Crystal & Space group & Case & Theory & Remark & Result \\
\hline
Fe2C & Pnnm & (010) surface, ending in Fe over C & r2SCAN meta-GGA & - & work function φ 3.89 eV \\
S$_2$Se$_4$W$_3$ & P-6m2 & S$_{W}$, 2h site at (1/3, 2/3, 0.32) & r²SCAN+rVV10 with HSE06 band edges & further charges may be stable; The perfect crystal gains by a distortion that a defect or a carrier set off in another calculation, so it is probably unstable at 0 K, and these numbers are for the undistorted form & ZPL (e⁻ capture at q = +1) 0.87 eV; relaxation energy for electron capture in charge state +1 0.09 eV; avg. phonon energy (e⁻ capture at q = +1) 17 meV; HR factor S, lower limit (e⁻ capture, charge state +1) 5.0; classical energy barrier to non-radiative electron capture by the defect in charge state +1 1.76 eV; emission maximum assuming radiative electron capture by a center of charge +1 0.78 eV \\